First-principles data

## Al4As3Sb in Cm
MACE-MPA-0 (machine-learned potential) results
remark: without LO-TO splitting
highest optical phonon frequency at Γ: 328 cm⁻¹

## Cs2AgGaCl6 in P-3m1
SevenNet-l3i5+D3(BJ) (machine-learned potential) results
remark: without LO-TO splitting
highest optical phonon frequency at Γ: 257 cm⁻¹

## VPtSi in P-62m
PET-OMat-S (machine-learned potential) results
remark: not the ground state; without LO-TO splitting
highest optical phonon frequency at Γ: 411 cm⁻¹

## rhombohedral GeTe, +2.4% uniaxial strain along [0001], other dimensions held
DFT-PBE results
remark: without LO-TO splitting
highest optical phonon frequency at Γ: 165 cm⁻¹
observed: unstrained GeTe (rhombohedral, R3m): highest zone-centre phonon 123 cm⁻¹ (A1 mode, Raman)